{"compound": "SnGe₃Si₁₀", "space_group": "R3m", "system": "neutral V_Si (site 4 of 10), 42-atom cell, from the pure elements", "method": "SevenNet-0 (machine-learned potential)", "formation energy [eV]": 0.32}
{"compound": "KNa₂NiO₂", "space_group": "I4/mmm", "system": "neutral V_Ni, 30-atom cell, from the pure elements", "method": "mBEEF", "remark": "doubtful: it includes the strain energy of another functional's geometry", "formation energy [eV]": -0.05}
{"compound": "AuInCr4S8", "space_group": "F-43m", "system": "neutral S vacancy (next to 3 Cr and 1 In), 28-atom cell, from the pure elements", "method": "AM05", "remark": "doubtful: it includes the strain energy of another functional's geometry", "formation energy [eV]": 2.58}
{"compound": "lanthanum scandate", "space_group": "P2₁/m", "system": "neutral Sc_La, 30-atom cell, from the pure elements", "method": "SevenNet-0+D3(BJ) (machine-learned potential)", "formation energy [eV]": 1.13}